Computed values

formula; theory; valence offset (film less substrate) [eV]; conduction offset (film less substrate) [eV]
orthorhombic InSbS3(001)/rhombohedral ZnPtF6(01-12) heterostructure; r2SCAN+rVV10 with HSE06 band edges; 3.21; 1.09